Calculated properties

Ta3N5 (Cmcm), Co on Ta's site, on the 4c site with 6 N neighbours at a mean 2.08 Å; DD-RSH-CAM (remark: this charge state isn't settled); nearest-neighbour Co–N distance, charge state +4 1.91 Å; Co dopant offset from the lattice site at q = +4 0.85 Å; nearest-neighbour Co–N distance, charge state +3 2.00 Å; Co dopant offset from the lattice site at q = +3 0.66 Å; nearest-neighbour Co–N distance, charge state +2 2.08 Å; Co dopant offset from the lattice site at q = +2 0.32 Å